- TiZrBa₂O₆ (P4/mmm), +3% uniaxial strain along [001]: DFT (LDA) (remark: doubtful) hole mass (harmonic mean over directions) 1.343 m_e